Computed values

[LDA] InAl3Sb3As in P1 (remark: doubtful: it includes the strain energy of another functional's geometry): E_mix (ref. InAl₃Sb₄ and InAl₃As₄, both Cm) = 17.48 meV/atom